r²SCAN on HSE06 geometries run on hexagonal GaN, Mn_{Ga}-F_{N} complex, charge +2, spin 2, about Cs symmetry, nucleus: Ga with 4 N at 1.94 to 1.97 Å, 3.3 Å from the atom with the most spin finished: e²qQ/h for ⁶⁹Ga = 6.45 MHz, net unpaired spin inside the atomic Voronoi polyhedron = 0.011 electrons